Simulation summary

crystal & space group & case & functional & result \\
\hline
LaNi4Si & No. 65 & Hf on the La site, 1 out of 6 & HSE06 & average DOS within approximately ±0.4 eV of the Fermi level 0.420 states/eV per atom \\
Sc4PdNi3 & R-3m & Au substituting for Pd, 1 in 4 & optB88-vdW & average DOS within approximately ±0.4 eV of the Fermi level 0.723 states/eV per atom \\
V5S8 & C2/m & Cd substituting for V (site 1 of 3), 1 in 10 & GGA-PBEsol & average DOS within approximately ±0.4 eV of the Fermi level 0.670 states/eV per atom; spin polarization near E_F 11.58 %; net spin magnetization integrated over the cell 3.561 Bohr magnetons; maximum local spin moment 1.454 Bohr magnetons \\
Li3BaNb4O12 & No. 204 & neutral Li vacancy defect, periodic cell with 40 atoms & HSE06 & average DOS within approximately ±0.4 eV of the Fermi level 0.108 states/eV per atom \\
Sn3Ge2 & No. 5 & neutral Ge vacancy defect (site 2 of 4), periodic cell with 30 atoms & GGA-PBEsol & average DOS within approximately ±0.4 eV of the Fermi level 0.288 states/eV per atom \\
Pt5Pd3 & No. 166 & neutral Pt vacancy defect (site 1 of 3), periodic cell with 32 atoms & rVV10 & average DOS within approximately ±0.4 eV of the Fermi level 1.602 states/eV per atom \\
Zr5Ti3N8 & No. 10 & neutral Ti vacancy defect (site 1 of 3), periodic cell with 32 atoms & r2SCAN+SOC & average DOS within approximately ±0.4 eV of the Fermi level 0.311 states/eV per atom \\
Ru3Co3Ge2Si4 & No. 38 & neutral Ru vacancy defect (next to 2 Co, 4 Ge, 4 Ru and 4 Si), periodic cell with 36 atoms & optB88-vdW & average DOS within approximately ±0.4 eV of the Fermi level 0.540 states/eV per atom; spin polarization near E_F 2.84 %; net spin magnetization integrated over the cell 5.035 Bohr magnetons; maximum local spin moment 0.672 Bohr magnetons \\
Cr2Ru & No. 227 & neutral Cr vacancy defect, periodic cell with 24 atoms & vdW-DF-C09 & average DOS within approximately ±0.4 eV of the Fermi level 0.957 states/eV per atom \\
HfSnTaSe6 & R3 & - & LDA & average DOS within approximately ±0.4 eV of the Fermi level 0.289 states/eV per atom \\
InAl3B4As8 & Cm & neutral Al-on-As antisite (site 1 of 8), 48-atom cell & MGGAC & average DOS within approximately ±0.4 eV of the Fermi level 0.067 states/eV per atom \\
CaLaSe2 & No. 141 & P on the Se site, 1 out of 16 & GGA-PBEsol & average DOS within approximately ±0.4 eV of the Fermi level 0.371 states/eV per atom \\